cuprite (Cu2O), Cl-on-O substitution (ClO), most stable geometry for each charge state | DD-r2SCAN (remark: not checked against measurements) | relaxation volume at charge +1, Fermi level at the top of the valence band 18.7 Å^3 | defect relaxation volume in charge state +1 at EF = E_CBM 22.0 Å^3 | change in formation energy per unit tensile biaxial strain in the (001) plane for charge state +1 with the Fermi level at the valence band maximum -37 meV/% | strain coefficient of the formation energy for uniaxial stress along [110], tension positive, charge state q = +1, EF = VBM -11 meV/%
monoclinic ZrO2 (P21/c), interstitial F, in its lowest form at each charge | DD-r2SCAN (remark: not checked against measurements) | relaxation volume at charge -1, Fermi level at the top of the valence band 3.5 Å^3 | defect relaxation volume in charge state -1 at EF = E_CBM 3.2 Å^3 | change in formation energy per unit tensile biaxial strain in the (001) plane for charge state -1 with the Fermi level at the valence band maximum 11 meV/% | strain coefficient of the formation energy for uniaxial stress along [100], tension positive, charge state q = -1, EF = VBM -14 meV/%
zircon-type HfSiO4, interstitial Ga atom (Ga(i)), ground-state configuration along the migration path | PBEsol (remark: not checked against measurements) | relaxation volume at charge +3, Fermi level at the top of the valence band 11.1 Å^3 | defect relaxation volume in charge state +3 at EF = E_CBM 22.1 Å^3
CuAu-I ordered InGaAs2 (P-4m2), interstitial Li, an ordered alloy, in the lowest form on its migration path | HSE06 (remark: a rival form or path lies close; not checked against measurements) | relaxation volume at charge +1, Fermi level at the top of the valence band 9.8 Å^3 | defect relaxation volume in charge state +1 at EF = E_CBM 26.5 Å^3
4H-SiC, interstitial Fe atom (Fe(i)), ground-state configuration along the migration path | HSE06 (remark: a rival form or path lies close; not checked against measurements) | relaxation volume of the defect with charge 0 9.7 Å^3
AlN, Sr-on-Al substitution (SrAl), most stable geometry for each charge state | r2SCAN (remark: not checked against measurements) | relaxation volume at charge -1, Fermi level at the top of the valence band 17.0 Å^3 | defect relaxation volume in charge state -1 at EF = E_CBM 10.2 Å^3 | change in formation energy per unit tensile biaxial strain in the (001) plane for charge state -1 with the Fermi level at the valence band maximum -469 meV/% | strain coefficient of the formation energy for uniaxial stress along [100], tension positive, charge state q = -1, EF = VBM -167 meV/%
cubic BAs (F-43m, no. 216), As–H complex (As(B)–H(i)), most stable geometry for each charge state | DD-r2SCAN (remark: not checked against measurements) | relaxation volume at charge -1, Fermi level at the top of the valence band 20.5 Å^3 | defect relaxation volume in charge state -1 at EF = E_CBM 21.5 Å^3 | change in formation energy per unit tensile biaxial strain in the (001) plane for charge state -1 with the Fermi level at the valence band maximum -286 meV/% | minimum ∂E_form/∂ε over orientations, uniaxial tension along [110] with lateral relaxation, charge state -1, Fermi level at Ev -146 meV/% | upper limit over orientations of the formation energy vs. tensile strain slope, uniaxial stress along [110], charge -1, Fermi energy at the valence band edge -135 meV/%
GaP, O–vacancy complex (OP–VGa), most stable geometry for each charge state | r2SCAN (remark: not checked against measurements) | relaxation volume at charge -1, Fermi level at the top of the valence band -23.2 Å^3 | defect relaxation volume in charge state -1 at EF = E_CBM -20.1 Å^3 | lower bound over defect orientations of the formation energy change per unit tensile biaxial strain in the (001) plane, charge -1, Fermi level at VBM 113 meV/% | upper bound over defect orientations of the formation energy change per unit tensile biaxial strain in the (001) plane, charge -1, Fermi level at VBM 163 meV/% | minimum ∂E_form/∂ε over orientations, uniaxial tension along [110] with lateral relaxation, charge state -1, Fermi level at Ev 30 meV/% | upper limit over orientations of the formation energy vs. tensile strain slope, uniaxial stress along [110], charge -1, Fermi energy at the valence band edge 130 meV/%
HfZrO4 (Pc), Ti on Hf's site next to interstitial H, an ordered alloy, in its lowest form at each charge | r2SCAN (remark: not checked against measurements) | relaxation volume at charge -2, Fermi level at the top of the valence band 3.0 Å^3 | defect relaxation volume in charge state -2 at EF = E_CBM -1.2 Å^3
tetragonal W5Si3 (I4/mcm, no. 140), off-center substitutional N at the Si site, Wyckoff position 4a of Si | r2SCAN | defect relaxation volume (192-site supercell) 0.9 Å^3 | d_min(defect–W) 2.00 Å | displacement of the N defect atom from its site center 1.18 Å | QTAIM charge of the N defect atom -1.41 e
hexagonal NbSi2 (P6222, no. 180), Cu-on-Nb substitution (CuNb) | r2SCAN | defect relaxation volume (243-site supercell) -2.7 Å^3 | d_min(defect–Si) 2.56 Å | displacement of the Cu defect atom from its site center 0.11 Å | QTAIM charge of the Cu defect atom 0.10 e
zinc-blende SiGe, B–Sb complex (BSi–SbSi), ordered phase of the alloy, minimum-energy defect configuration at each q | HSE06 (remark: not checked against measurements) | relaxation volume of the defect with charge 0 -4.9 Å^3 | lowest (most negative or least positive) strain derivative of the formation energy among defect orientations, (001) biaxial tension, q = 0 30 meV/% | upper bound over defect orientations of the formation energy change per unit tensile biaxial strain in the (001) plane, defect charge 0 36 meV/% | minimum ∂E_form/∂ε over orientations, uniaxial tension along [110] with lateral relaxation, charge state 0 11 meV/% | dE_f/dε for uniaxial stress ∥ [110] (ε > 0 in tension, q = 0, max. over orientations) 18 meV/%
β-Ga2O3 (C2/m, no. 12), Re-on-Ga substitution (ReGa), most stable geometry for each charge state | HSE06 (remark: not checked against measurements) | relaxation volume at charge +2, Fermi level at the top of the valence band 4.4 Å^3 | defect relaxation volume in charge state +2 at EF = E_CBM 19.2 Å^3
Nb₃Al (Pm3̄n), substitutional Cl on the Al site | r2SCAN (remark: the lattice has imaginary phonons in one or more functionals; may depend on the cell's size) | defect relaxation volume (216-site supercell) 3.8 Å^3 | d_min(defect–Nb) 2.49 Å | displacement of the Cl defect atom from its site center 0.63 Å | QTAIM charge of the Cl defect atom -0.96 e
rhombohedral perovskite LaAlO3, interstitial H atom (H(i)), ground-state configuration along the migration path | PBEsol (remark: rough, as the host's stress is far from linear; a rival form or path lies close; not checked against measurements) | relaxation volume at charge -1, Fermi level at the top of the valence band 5.7 Å^3 | defect relaxation volume in charge state -1 at EF = E_CBM 6.9 Å^3
TiN, Ag–vacancy complex (AgTi–VTi), ground-state configuration along the migration path | r2SCAN (remark: a rival form or path lies close; not checked against measurements) | defect relaxation volume 3.7 Å^3